{"compound": "non-crystalline Bi₀.₅Zr₀.₅O₁.₇₅", "method": "r2SCAN+rVV10", "remark": "a learned potential made the glass", "density [g cm⁻³]": 7.078, "modulus of elasticity [GPa]": 79.4, "avg. CN of cations": 5.80, "mean bond distance [Å]": 2.197, "ΔE_form [eV per atom]": -2.57}
{"compound": "non-crystalline In₀.₅₅Zn₀.₂₄Zr₀.₂₁O₁.₄₈₅", "method": "r2SCAN+rVV10", "remark": "a learned potential made the glass", "density [g cm⁻³]": 6.230, "modulus of elasticity [GPa]": 101, "avg. CN of cations": 5.40, "mean bond distance [Å]": 2.111, "ΔE_form [eV per atom]": -2.18}
{"compound": "non-crystalline Al₀.₆₆Si₀.₃₄O₁.₆₇", "method": "r2SCAN", "remark": "a learned potential made the glass", "energy of formation per atom [eV per atom]": -3.041}
{"compound": "amorphous Hf46Zr34Mg12Sr8 oxynitride with 6% N", "method": "r2SCAN+rVV10", "remark": "a learned potential made the glass", "density [g cm⁻³]": 7.180, "modulus of elasticity [GPa]": 135, "avg. CN of cations": 6.27, "mean bond distance [Å]": 2.161, "ΔE_form [eV per atom]": -3.48}
{"compound": "non-crystalline Si₀.₇₈B₀.₂₂O₁.₈₉", "method": "r2SCAN", "remark": "a learned potential made the glass", "static dielectric constant": 3.58}
{"compound": "non-crystalline Al₀.₂₉Ti₀.₂₇Zr₀.₂₅La₀.₁₉O₁.₇₆", "method": "r2SCAN+rVV10", "remark": "a learned potential made the glass", "density [g cm⁻³]": 4.750, "modulus of elasticity [GPa]": 120, "avg. CN of cations": 6.00, "mean bond distance [Å]": 2.113, "ΔE_form [eV per atom]": -3.49}
{"compound": "amorphous Hf60La40 oxide", "method": "r2SCAN", "remark": "a learned potential made the glass", "static dielectric constant": 21.2}
{"compound": "non-crystalline AlLaOxNy (Al:La = 95:5, O:N = 50:50)", "method": "r2SCAN+rVV10", "remark": "a learned potential made the glass", "density [g cm⁻³]": 3.378, "modulus of elasticity [GPa]": 196, "avg. CN of cations": 4.34, "mean bond distance [Å]": 1.909, "ΔE_form [eV per atom]": -2.25}
{"compound": "amorphous Ge16Sb16Se68", "method": "r2SCAN with HSE06's shift", "remark": "a learned potential made the glass; this method failed a lab check: Tauc gap, between like materials", "calculated E_Tauc [eV]": 1.61}
{"compound": "non-crystalline Ge₂₇S₇Se₆₆", "method": "r2SCAN with HSE06's shift", "remark": "a learned potential made the glass; this method failed a lab check: Tauc gap, between like materials", "calculated E_Tauc [eV]": 1.98}
{"compound": "amorphous Si83N17 at 2.592 g/cm³", "method": "r2SCAN+rVV10", "remark": "a learned potential made the glass", "modulus of elasticity [GPa]": 137, "average number of nearest neighbors per atom": 3.86, "mean bond distance [Å]": 2.186, "ΔE_form [eV per atom]": -0.0459, "pressure [GPa]": 3.3}
{"compound": "non-crystalline Ge₁₇Sb₂₀Se₅₇Te₆", "method": "r2SCAN with HSE06's shift", "remark": "a learned potential made the glass", "index of refraction at 1550 nm": 2.901}